Crystal  System  Theory  Remark  Frequency of the soft mode polarized along b [cm^-1]  Soft-mode frequency along the c axis [cm^-1]  Soft-mode fraction of the ionic dielectric constant along b  Proportion of the ionic dielectric response along c arising from the soft phonon
anatase TiO2 with 2 La for Ti and 1 O vacancy in 8 formula units  lowest arrangement found, stress-free, space group P1, the ideal anatase cell's axes a ≤ b  LDA  the same calculation in r2SCAN+rVV10 missed its lab check; the anatase cell is probably only metastable; the anatase cell is partly reconstructed  521  585  0.12  0.14